Computed values

We ran DFT-HSE06 on CsAg2CdF5 [Immm, No. 71] and found that its optical absorption threshold at 10 per micron is 6.019 eV, its optical reflectance for 589 nm light is 5.372 %, its refractive index at 589 nm is 1.603, its Im(ñ) at 589 nm is 0.000, its refractive index at 193 nm is 1.800 and its Im(ñ) at 193 nm is 0.229.

We ran DFT-r2SCAN on Lu2Pb2O7 [Fd-3m, No. 227] and found that its optical absorption threshold at 10 per micron is 2.899 eV, its optical reflectance for 589 nm light is 19.05 %, its refractive index at 589 nm is 2.539, its Im(ñ) at 589 nm is 0.150, its refractive index at 193 nm is 2.062 and its Im(ñ) at 193 nm is 0.597.

When AuAl3In2Se8 [P-4] is calculated with GW (G₀W₀@HSE06), the optical absorption threshold at 10 per micron is 3.350 eV, the optical reflectance for 589 nm light is 22.32 %, the refractive index at 589 nm is 2.790, the Im(ñ) at 589 nm is 0.066, the refractive index at 193 nm is 2.636 and the Im(ñ) at 193 nm is 1.515.

When CdSnO3 [R-3c] is calculated with DFT-HSE06, the optical absorption threshold at 10 per micron is 3.903 eV, the optical reflectance for 589 nm light is 11.77 %, the refractive index at 589 nm is 2.044, the Im(ñ) at 589 nm is 0.000, the refractive index at 193 nm is 2.196 and the Im(ñ) at 193 nm is 0.441.

We ran B3PW91 on Ca2Si3O8 [C2/m, No. 12] and found that its optical absorption threshold at 10 per micron is 8.126 eV, its optical reflectance for 589 nm light is 6.706 %, its refractive index at 589 nm is 1.699, its Im(ñ) at 589 nm is 0.000, its refractive index at 193 nm is 1.858 and its Im(ñ) at 193 nm is 0.000.

When Li2CuPS4 [I-42m, No. 121] is calculated with SOGGA11, the optical absorption threshold at 10 per micron is 2.185 eV, the optical reflectance for 589 nm light is 28.30 %, the refractive index at 589 nm is 3.249, the Im(ñ) at 589 nm is 0.264, the refractive index at 193 nm is 2.074 and the Im(ñ) at 193 nm is 1.213.

We ran DFT-r2SCAN on KTlPb2Br6 [R3, No. 146] and found that its optical absorption threshold at 10 per micron is 3.446 eV, its optical reflectance for 589 nm light is 14.35 %, its refractive index at 589 nm is 2.220, its Im(ñ) at 589 nm is 0.000, its refractive index at 193 nm is 1.464 and its Im(ñ) at 193 nm is 1.404.

We ran DFT-r2SCAN on CaPbMo2O8 [I-4] and found that its optical absorption threshold at 10 per micron is 3.325 eV, its optical reflectance for 589 nm light is 16.77 %, its refractive index at 589 nm is 2.387, its Im(ñ) at 589 nm is 0.000 and its refractive index at 193 nm is 2.222.

When 6H-silicon carbide [P63mc, No. 186] (applied [1-100]–[11-20] shear of +0.75%) is calculated with B3PW91, the optical absorption threshold at 10 per micron is 5.890 eV, the optical reflectance for 589 nm light is 18.26 %, the refractive index at 589 nm is 2.492, the Im(ñ) at 589 nm is 0.000, the refractive index at 193 nm is 3.500 and the Im(ñ) at 193 nm is 0.284. Experiment gives unstrained SiC (6H, P63mc) a refractive index of 2.77.

We ran DFT-PBEsol on lutetia [Cmcm, No. 63] ((010) in-plane biaxial strain of -1%) and found that its optical absorption threshold at 10 per micron is 3.748 eV, its optical reflectance for 589 nm light is 16.09 %, its refractive index at 589 nm is 2.340, its Im(ñ) at 589 nm is 0.000, its refractive index at 193 nm is 2.763 and its Im(ñ) at 193 nm is 0.829. As measured, unstrained Lu2O3 (Ia-3) has a refractive index of 1.93 (ceramic, at 532 nm).

When Na2CdGeS4 [Pmn21, No. 31] is calculated with DFT-HSE06, the optical absorption threshold at 10 per micron is 4.296 eV, the optical reflectance for 589 nm light is 12.78 %, the refractive index at 589 nm is 2.113, the refractive index at 193 nm is 2.478 and the Im(ñ) at 193 nm is 0.915.

We ran TASK on chalcopyrite AgGaS2 [I-42d] and found that its optical absorption threshold at 10 per micron is 3.565 eV, its optical reflectance for 589 nm light is 17.42 %, its refractive index at 589 nm is 2.433, its Im(ñ) at 589 nm is 0.000, its refractive index at 193 nm is 2.431 and its Im(ñ) at 193 nm is 1.262. Measurements on it find a refractive index of 2.4 (chalcopyrite).

When ordered Mg0.5Zn0.25Cd0.25O [C2/m, No. 12] is calculated with DFT-HSE06, the optical absorption threshold at 10 per micron is 4.583 eV, the optical reflectance for 589 nm light is 9.764 %, the refractive index at 589 nm is 1.909, the Im(ñ) at 589 nm is 0.000, the refractive index at 193 nm is 2.114 and the Im(ñ) at 193 nm is 0.447.

We ran GW (G₀W₀@PBEsol) on B8 barium monoxide ((11-20) in-plane biaxial strain of -1.6%) and found that its optical absorption threshold at 10 per micron is 4.871 eV, its optical reflectance for 589 nm light is 11.92 %, its refractive index at 589 nm is 2.055, its Im(ñ) at 589 nm is 0.000, its refractive index at 193 nm is 2.313 and its Im(ñ) at 193 nm is 0.789. In experiments on unstrained BaO (rock-salt, Fm-3m), the refractive index is 1.98 (at 589 nm).

We ran DFT-PBEsol on CaZrNb2O8 [I-4m2, No. 119] (applied [110]–[001] shear of +3%) and found that its optical absorption threshold at 10 per micron is 4.245 eV, its optical reflectance for 589 nm light is 15.62 %, its refractive index at 589 nm is 2.307, its Im(ñ) at 589 nm is 0.000, its refractive index at 193 nm is 2.432 and its Im(ñ) at 193 nm is 1.365.

We ran DFT-PBEsol on lanthanum trifluoride [P63/mmc, No. 194] (+1% [0001] uniaxial strain) and found that its optical absorption threshold at 10 per micron is 6.600 eV, its optical reflectance for 589 nm light is 7.502 %, its refractive index at 589 nm is 1.754, its Im(ñ) at 589 nm is 0.000, its refractive index at 193 nm is 2.213 and its Im(ñ) at 193 nm is 0.021. Measurements on unstrained LaF3 (tysonite, P-3c1) find a refractive index of 1.6 (single crystal).

We ran DFT-r2SCAN on ZnCu2GeSe4 [I-4] and found that its optical absorption threshold at 10 per micron is 1.267 eV, its optical reflectance for 589 nm light is 24.79 %, its refractive index at 589 nm is 2.660, its Im(ñ) at 589 nm is 0.867, its refractive index at 193 nm is 2.338 and its Im(ñ) at 193 nm is 1.972.

When Mg2LaTaO6 [R-3, No. 148] (P = 2.5 GPa) is calculated with DFT-PBEsol, the optical absorption threshold at 10 per micron is 4.477 eV, the optical reflectance for 589 nm light is 14.22 %, the refractive index at 589 nm is 2.211, the Im(ñ) at 589 nm is 0.000, the refractive index at 193 nm is 2.087 and the Im(ñ) at 193 nm is 1.275.

We ran DFT-PBEsol on In2GaAlN4 [Amm2] (+0.5% uniaxial strain along [100]) and found that its optical absorption threshold at 10 per micron is 2.475 eV, its optical reflectance for 589 nm light is 21.40 %, its refractive index at 589 nm is 2.661, its Im(ñ) at 589 nm is 0.373, its refractive index at 193 nm is 2.282 and its Im(ñ) at 193 nm is 1.546.

We ran DFT-HSE06 on HgSnSeTe [P63mc] (at 1.5 GPa) and found that its optical absorption threshold at 10 per micron is 1.588 eV, its optical reflectance for 589 nm light is 37.37 %, its refractive index at 589 nm is 3.718, its Im(ñ) at 589 nm is 1.219, its refractive index at 193 nm is 1.391 and its Im(ñ) at 193 nm is 2.180.

We ran DFT-HSE06 on In3Al3Sb2As4 [P3m1, No. 156] and found that its optical absorption threshold at 10 per micron is 2.406 eV, its optical reflectance for 589 nm light is 32.78 %, its refractive index at 589 nm is 3.656, its Im(ñ) at 589 nm is 0.278, its refractive index at 193 nm is 1.277 and its Im(ñ) at 193 nm is 2.591.

When KP3O8 [C2/m, No. 12] is calculated with SCAN+rVV10, the optical absorption threshold at 10 per micron is 7.619 eV, the optical reflectance for 589 nm light is 5.892 %, the refractive index at 589 nm is 1.641, the Im(ñ) at 589 nm is 0.000, the refractive index at 193 nm is 1.866 and the Im(ñ) at 193 nm is 0.036.

When ordered BeZnS0.5Te1.5 [Pmm2, No. 25] (P = 1 GPa) is calculated with DFT-PBEsol, the optical absorption threshold at 10 per micron is 2.848 eV, the optical reflectance for 589 nm light is 28.16 %, the refractive index at 589 nm is 3.260, the Im(ñ) at 589 nm is 0.072, the refractive index at 193 nm is 1.664 and the Im(ñ) at 193 nm is 2.697.

We ran DD-RSH-CAM on ordered Sn0.5Si2.5N4 [Pm, No. 6] (applied [010]–[001] shear of +4.5%) (remark: doubtful: differences from other cells or methods may come from unequal k-meshes, smearings or other settings) and found that its optical absorption threshold at 10 per micron is 6.448 eV.

We ran DFT-r2SCAN on Ag2GeSSe2 [Cmc21, No. 36] and found that its optical absorption threshold at 10 per micron is 1.551 eV, its optical reflectance for 589 nm light is 26.43 %, its refractive index at 589 nm is 2.977, its Im(ñ) at 589 nm is 0.608, its refractive index at 193 nm is 2.039 and its Im(ñ) at 193 nm is 1.555.

When potassium niobium oxide [Pm-3m, No. 221] (+0.5% [001] uniaxial strain) is calculated with DFT-HSE06, the optical absorption threshold at 10 per micron is 3.713 eV, the optical reflectance for 589 nm light is 15.12 %, the refractive index at 589 nm is 2.273, the Im(ñ) at 589 nm is 0.000 and the refractive index at 193 nm is 2.128. Experiment gives unstrained KNbO3 (Amm2) a refractive index of 2.2 (single crystal, at 633 nm).

We ran GW (G₀W₀@HSE06) on stannite-type Cu2HgSnS4 (P = 6 GPa) and found that its optical absorption threshold at 10 per micron is 1.894 eV, its optical reflectance for 589 nm light is 30.11 %, its refractive index at 589 nm is 3.281, its Im(ñ) at 589 nm is 0.673, its refractive index at 193 nm is 2.248 and its Im(ñ) at 193 nm is 1.676.

When lead metasilicate [Pmmn, No. 59] (cell parameters taken from PbCO3) is calculated with SCAN, the optical absorption threshold at 10 per micron is 4.185 eV, the optical reflectance for 589 nm light is 14.92 %, the refractive index at 589 nm is 2.259, the Im(ñ) at 589 nm is 0.000, the refractive index at 193 nm is 2.352 and the Im(ñ) at 193 nm is 1.215. When unstrained PbSiO3 (monoclinic) is measured, the refractive index is 1.961 (at 589 nm, anisotropic crystal).

When LiP3O8 [C2/m] is calculated with DD-r²SCANH, the optical absorption threshold at 10 per micron is 10.67 eV, the optical reflectance for 589 nm light is 4.085 %, the refractive index at 589 nm is 1.507, the Im(ñ) at 589 nm is 0.000, the refractive index at 193 nm is 1.570 and the Im(ñ) at 193 nm is 0.000.

When Na3SF [Pm-3m, No. 221] is calculated with DFT-r2SCAN, the optical absorption threshold at 10 per micron is 4.236 eV, the optical reflectance for 589 nm light is 8.937 %, the refractive index at 589 nm is 1.853, the Im(ñ) at 589 nm is 0.000, the refractive index at 193 nm is 2.333 and the Im(ñ) at 193 nm is 0.671.

When chalcopyrite-type CuPN2 (-2.4% [001] uniaxial strain) is calculated with mBJ, the optical absorption threshold at 10 per micron is 3.646 eV, the optical reflectance for 589 nm light is 16.71 %, the refractive index at 589 nm is 2.383, the Im(ñ) at 589 nm is 0.000, the refractive index at 193 nm is 2.008 and the Im(ñ) at 193 nm is 0.784.

We ran DD-PBE0 on zinc peroxide [Pa-3, No. 205] and found that its optical absorption threshold at 10 per micron is 5.336 eV, its optical reflectance for 589 nm light is 8.380 %, its refractive index at 589 nm is 1.815, its Im(ñ) at 589 nm is 0.000, its refractive index at 193 nm is 1.999 and its Im(ñ) at 193 nm is 0.272.